Computed values

Within GLLB-SC, ordered GeS0.5Se0.5 in Pm, No. 6 is found to have a CBM effective mass of 0.27 m₀.

A sheet of gamma-GaSe in R3m (1 layer) was studied in r2SCAN+D4, where its CBM effective mass equals 0.17 m₀.

Within PBEsol, In2GaAl2P2As3 in Pm is found to have a CBM effective mass of 0.07 m₀.

Within PBE, Te7Se2 in P1, No. 1 is found to have a CBM effective mass of 0.08 m₀.

Al2Ga2SbAs3 in Fmm2, No. 42 was studied in PBEsol, where its CBM effective mass equals 0.13 m₀.

ZrSnO4 in Pmma was studied in PBEsol, where its CBM effective mass equals 0.94 m₀.

Within PBE, ReK2I3Cl3 in Fmm2, No. 42 (remark: doubtful) is found to have a CBM effective mass of 1.16 m₀.

NbAlSrBaO6 in I4/mmm, No. 139 was studied in r2SCAN (remark: doubtful), where its CBM effective mass equals 0.44 m₀.

Within PBEsol, Al2GaInSb4 in Cm, No. 8 is found to have a CBM effective mass of 0.04 m₀.

Within optB86b-vdW, MnNa3CPO7 in P2_1/m, No. 11 is found to have a CBM effective mass of 0.54 m₀.

Within r2SCAN, In3AlGa4As8 in Pm is found to have a CBM effective mass of 0.06 m₀.

CdCaRb2Cl6 in P4/mmm, No. 123 was studied in RPBE, where its CBM effective mass equals 0.45 m₀.